Within PBE0, rubidium silver fluoride (RbAgF₄) (P4₂/m) is found to have a heat of formation of -1.72 eV/atom.

Mn(SO₄)(OH) (C2/c) was studied in DFT (PBE), where its heat of formation equals -1.36 eV/atom.

In the lab, MgNi2 (MgNi2 type (C36), P63/mmc) shows a formation enthalpy of -55.3 kJ/mol (298 K). Within DFT (r2SCAN), MgNi₂ intermetallic (P6₃/mmc) is found to have a heat of formation of -0.16 eV/atom.

germanium-II was studied in DFT (PBE), where its heat of formation equals 0.23 eV/atom.

Within r2SCAN+rVV10, SrYCuTe3 (Cmcm) is found to have a heat of formation of -1.42 eV/atom.

sodium strontium aluminum fluoride (NaSrAlF₆) (F4̄3m) was studied in DFT (PBE), where its heat of formation equals -3.45 eV/atom.

tungsten manganese boride (W₂Mn₃B₅) (Amm2) was studied in DFT (r2SCAN), where its heat of formation equals -0.43 eV/atom.

Within DFT (r2SCAN), sodium antimonate (Pnma) is found to have a heat of formation of -1.62 eV/atom.